1. BaCN2 (space group R-3m, #166): HSE06 hybrid DFT calculated min. direct gap 3.26 eV
2. AlGaMgTe4 (space group I-4, #82): HSE06 hybrid DFT calculated min. direct gap 2.74 eV, bandgap calculated with spin–orbit coupling (SOC) 1.97 eV